First-principles data

optB86b-vdW run on Cr2CuTe4 [I41/amd], Bi replacing Cu (Bi_Cu), 1 in 4 finished: DOS near EF (about ±0.4 eV) = 0.354 states/eV per atom, spin polarization around the Fermi energy = 47.27 %, total spin moment ms of the cell = 22.46 μB, largest atomic spin magnetic moment = 3.075 μB
WC run on ZnPt3Ti2 (100) [C2/m], 8.2 Å film finished: net spin moment = 0.08 μB per atom
PBEsol run on Ag2GeTe3 [Cc] finished: Hill-averaged shear modulus GH = 14.23 GPa, VRH Young's modulus = 38.61 GPa, Poisson's ratio νH in the Hill approximation = 0.357, longitudinal sound velocity vl (polycrystalline) = 3.227 km/s, aggregate shear-wave velocity VS = 1.522 km/s, Debye temperature from elastic wave velocities = 163.7 K
MGGAC run on TlAgO2 (11-20) [R-3m], 8.6 Å film finished: computed lowest direct bandgap = 0.236 eV